PBEsol + Landauer transport predicts that Ag in the Σ = 5 (210) symmetric tilt boundary of fcc Cu, tilt axis [001] (on Cu sites, solute coverage 7.0 atoms/nm²) (remark: the same calculation in r2SCAN missed its lab check on pure metals' clean boundaries) has a Δγ_GB (specific resistance change from the clean GB) of 0.098 fΩ m², a resistance–area product (RA) of 0.238 fΩ m², a mean electron reflectivity of 21.6 % and a Landauer conductance divided by cross-sectional area of 0.9087 ×10¹⁵ S/m². PBEsol + Landauer transport predicts that Ni at a (10-11)[1-210] STGB in hcp Ru (on Ru sites, solute coverage 1.52 atoms/nm²) (remark: the same calculation in r2SCAN missed its lab check on pure metals' clean boundaries; may not be converged) has a Δγ_GB (specific resistance change from the clean GB) of 0.067 fΩ m², a resistance–area product (RA) of 0.350 fΩ m², a mean electron reflectivity of 36.1 % and a Landauer conductance divided by cross-sectional area of 1.032 ×10¹⁵ S/m². PBEsol + Landauer transport gives Si at the bcc Mo Σ5(001) twist boundary (on Mo sites, solute coverage 2.01 atoms/nm²) (remark: the same calculation in r2SCAN missed its lab check on pure metals' clean boundaries; may not be converged) a Δγ_GB (specific resistance change from the clean GB) of -0.040 fΩ m², a resistance–area product (RA) of 1.03 fΩ m², a mean electron reflectivity of 56.8 % and a Landauer conductance divided by cross-sectional area of 0.5503 ×10¹⁵ S/m².